DFT results

According to DD-PBE0, Cl on O's site in amorphous InGaZnO4 (cooled at 270 K/ps) (at an O site originally bonded to Ga at 1.83 Å, Zn at 2.02 Å, In at 2.14 Å, In at 2.21 Å, Fermi level at the conduction band minimum, against ½Cl2 and ½O2) (remark: a learned potential made the glass; not checked against measurements; one site in one model; includes a lasting rearrangement of the glass) has a formation energy in charge state -1 of 3.37 eV.
At the harmonic transition-state theory on rev-vdW-DF2 level, the reaction Ni(tmeda)Cl2* + Si* → Ni(tmeda)Cl* + SiCl* on Ni/Si-terminated NiSi(111) (tmeda: tetramethylethylenediamine) (remark: this method missed its lab check on barriers; the surface itself rearranges; a much lower path may exist; only an estimate, as no saddle converged; further bonds break past the saddle) shows a log10 of the forward rate coefficient in s⁻¹ per surface site at 200 °C, for unit coverages of the reactants of -2.7, a log10 of the forward rate coefficient in s⁻¹ per surface site at 300 °C, for unit coverages of the reactants of 0.0, a log10 of the forward rate coefficient in s⁻¹ per surface site at 400 °C, for unit coverages of the reactants of 1.9 and a log10 k_b (s⁻¹ per site, unit coverages) at 300 °C of -14.1.
At the r²SCAN+rVV10 level, the etch step (*Ge)3GeCl + HF(g) → (*Ge)3GeF + HCl(g) (HF replacing Cl) on Cl/Ge(111) at a coverage of one Cl on every top-layer Ge atom (in-plane cell area of 1.25 nm²) shows a Ge-F distance at the transition state (a bond that the reaction forms) of 2.00 Å, a Cl-H distance at the transition state (a bond that the reaction forms) of 1.45 Å, a scissile F–H bond length in the transition structure of 1.25 angstrom, a scissile Ge–Cl bond length in the transition structure of 2.68 angstrom and a lower bound on the wavenumber of the unstable (imaginary) mode at the TS of 422 cm⁻¹.
According to r²SCAN+rVV10, the band of the torsion of OH bonded to Si (one mode per cell) at the reacting site before the step O-H* + Hf(NEtMe)4 → O-Hf(NEtMe)3* + HNEtMe on amorphous SiO2 with 4.1 OH per nm² (1.5 nm² cell) (remark: such values missed their lab check in r2SCAN+rVV10; one small patch, and a learned potential made the glass; less sure, as it couples to atoms that were held) has a harmonic frequency of 504 cm⁻¹ and an ω_harm (D in place of H) of 365 cm⁻¹.
At the HSE06 level, Fe on Hf's site in HfO2 (P42/nmc) (remark: this charge state isn't settled) shows a shortest Fe–O bond length, q = +2 of 1.64 angstrom, an off-centre displacement of the Fe atom at charge +2 of 0.01 angstrom, a shortest Fe–O bond length, q = +1 of 1.79 angstrom, an off-centre displacement of the Fe atom at charge +1 of 0.36 angstrom, a shortest Fe–O bond length, q = -1 of 1.94 angstrom and an off-centre displacement of the Fe atom at charge -1 of 0.01 angstrom.
According to r²SCAN+rVV10, a lone Mo adatom on the Bi-alloyed Ta(110) surface, with Bi in 25% of top-layer sites (remark: the added element's arrangement is assumed) has a nearest Ta neighbor distance in the transition-state geometry of the most favorable hop of 2.27 angstrom, a saddle-point height over the outermost atom of the clean surface, lowest-energy hopping path of 0.92 angstrom, a Bader partial charge at the lowest-barrier hop's transition state of -0.19 e and an abs(m_s) of the adatom from Hirshfeld partitioning, saddle point of the lowest-barrier hop of 0.00 Bohr magnetons.
At the r²SCAN+rVV10 level, the reaction PH3(g) → PH2* + H* (dissociative adsorption; PH2 goes to the Si atom and H to the C atom) at an atom of a step's edge and a top atom bonded to it (bare Si and bare C) on otherwise H-terminated 4H-SiC(000-1) with bilayer steps (surface supercell of 2.62 nm²) shows a ΔZPE‡ (transition state minus adsorbed state) of -0.11 eV, a zero-point vibrational energy (ZPVE) correction to the TS energy, relative to the separated reactants of -0.01 eV, a ZPE contribution to the adsorption energy of the precursor state before reaction of 0.10 eV and a zero-point vibrational energy (ZPVE) correction to the reaction energy of the product relative to the separated reactants of 0.14 eV.
According to a mean-field microkinetic model on RPBE//rev-vdW-DF2 (worse than guessing on published processes), the RuCp(CO)2Me/purge/(CH3)3CNH2/purge sequence for thermal Ru ALD on Ru(0001) (doses: 10 Pa for 2 s then 100 Pa for 10 s, with 5 s purges) (remark: this model missed its lab check; the model has no sink for the precursor's carbon, so any that stays limits growth; no growth of Ru, with solid C favoured; that may be false, as this functional puts deposition too far uphill) has a net growth per cycle (GPC) of Ru at 200 °C of 0.00 atoms/nm², a net growth per cycle (GPC) of Ru at 300 °C of 0.00 atoms/nm² and a net growth per cycle (GPC) of Ru at 400 °C of 0.00 atoms/nm².